{"formula": "rhombohedral Al₁₀NiMo", "sg": "R3̄", "case": "Rh_Ni defect, 1/4 substitution", "xc": "r²SCAN+rVV10", "substitution energy [eV]": -1.61}
{"formula": "orthorhombic Pb₄SSe₃", "sg": "Imm2", "case": "Ga_Pb defect (site 2 of 3), 1/16 substitution", "xc": "optB88-vdW", "remark": "doubtful: it includes the strain energy of another functional's geometry", "substitution energy [eV]": 0.93}
{"formula": "rhombohedral Pb₄SSeTe₂", "sg": "R3̄m", "case": "Cl_Se defect, 1/4 substitution", "xc": "HSE06", "remark": "doubtful", "substitution energy [eV]": 0.11}
{"formula": "hexagonal YLaO₃", "sg": "P6̄m2", "case": "Sr_La defect, 1/6 substitution", "xc": "HSE06", "remark": "doubtful: it includes the strain energy of another functional's geometry", "substitution energy [eV]": 4.36}